orthorhombic antipolar Hf0.5Zr0.5O2 (space group No. 61, Pbca) containing gallium on 12.5% of its cation sites and charge-balancing oxygen vacancies on 3.12% of its O sites, coherent with the (001) plane of the polar phase at -2% biaxial strain, in its own most stable orientation, one SQS supercell (Hf14Zr14Ga4O62) by HSE06 on r2SCAN+rVV10 geometries (remark: not checked against measurements) → calculated E_g (counting any defect levels) 5.39 eV